- AcCoAsO₆ [C2]: r2SCAN+U field gradient Vzz (Co) -13.8 ×10²¹ V/m², field gradient's asymmetry (Co) 0.51, quadrupole coupling size (Co) 140 MHz, highest NQR line (Co) 29.3 MHz, field gradient Vzz (Ac) -40.8 ×10²¹ V/m², field gradient's asymmetry (Ac) 0.05
- Mg₄Sn₂Bi intermetallic [P2₁/m]: r²SCAN field gradient Vzz (Bi) 60.7 ×10²¹ V/m², field gradient's asymmetry (Bi) 0.17, quadrupole coupling size (Bi) 619 MHz, highest NQR line (Bi) 103 MHz